Within PBEsol, Cu diffusion along the Σ3 (112)[1-10] symmetric tilt grain boundary in fcc Rh (remark: the same calculation in r2SCAN missed its lab check) is found to have an energy of Cu in the substitutional position above its ground-state configuration there of 0.00 eV, an energy of the Cu–vacancy complex on Rh sites above the most stable Cu configuration there of 1.71 eV and a ΔE_int for Cu (interstitial or interstitialcy, relative to the most stable Cu state there) of 1.88 eV.